Simulation summary

r2SCAN+rVV10 gives Mo0.75W0.25S2 on WS2 an interlayer adhesion energy of 17.9 meV/Å^2, a vdW gap width of 3.40 angstrom and an interface dipole potential step of 0.0282 eV.
r2SCAN+rVV10 gives a bilayer with InOBr on top of HfSSe an interlayer adhesion energy of 11.1 meV/Å^2, a vdW gap width of 3.45 angstrom and an interface dipole potential step of -0.0422 eV.
r2SCAN+rVV10 gives a bilayer with SnSb₂Te₄ on top of phosphorene an interlayer adhesion energy of 17.4 meV/Å^2, a vdW gap width of 3.50 angstrom and an interface dipole potential step of -0.102 eV.
r2SCAN+rVV10 gives BiOBr on ZrSeS an interlayer adhesion energy of 11.8 meV/Å^2, a vdW gap width of 3.42 angstrom and an interface dipole potential step of -0.0594 eV.
r2SCAN+rVV10 gives BN on Mo0.25W0.75Te2 an interlayer adhesion energy of 16.3 meV/Å^2, a vdW gap width of 3.74 angstrom and an interface dipole potential step of -0.169 eV.